Simulation summary

With r²SCAN, we obtain for double perovskite TmSr2SbO6 an energy of formation of -2.99 eV per atom.
With r²SCAN, we obtain for TiPaLaN3 (Imm2) (remark: the magnetic order is undecided) a net moment of 0.09 μB per atom.
With r2SCAN+rVV10, we obtain for the (100) facet of LuPrO3 perovskite (against: Si) (remark: 4f levels left out) a semilocal ionisation energy of 5.75 eV and a semilocal electron affinity of 0.78 eV.
With r²SCAN, we obtain for CuBe7Zn4 (R-3m) a density of 5.31 g/cm³, an energy above competing phases of 35 meV/atom, a cohesive energy of 3.04 eV/atom and a states at Fermi level of 0.21 per eV per atom.
Calculations on the (10-14) surface of TaNbC2 (R-3m) with the study of adsorption in HSE06 (starting from r2SCAN's structures) yield an adsorption energy of H by HSE06 of 0.09 eV.
Calculations on AgLa2CsTe4 (P2_1/c) with the study of doping limits (r2SCAN+rVV10, against HSE06's band edges) yield a p-type doping limit above the valence-band top of 0.82 eV, a n-type doping limit below the conduction-band bottom of 0.64 eV and a lower doping limit of 0.64 eV.
Calculations on B2AsP (I-42d) with G0W0 with spin-orbit coupling yield a theoretical band gap of 2.01 eV.
With r2SCAN+U, we obtain for Mo2FeNiSr2Ba2O12 (Pmmm) an energy of formation of -2.51 eV per atom.
Calculations on ReIr (P-6m2) with r²SCAN yield a surface energy of the lowest termination of the easiest face of 2.26 J/m² and a work function of the lowest termination of the easiest face of 5.05 eV.
With r2SCAN+rVV10, we obtain for MoCaBa2O6 (I4/m) an energy of formation of -3.02 eV per atom.
Calculations on NaBe4TaO7 (P63mc) with r²SCAN yield a bulk modulus of 207 GPa.
With r2SCAN+rVV10, we obtain for Al4MgAs4Te (Cmc2_1) an energy of formation of -0.66 eV per atom.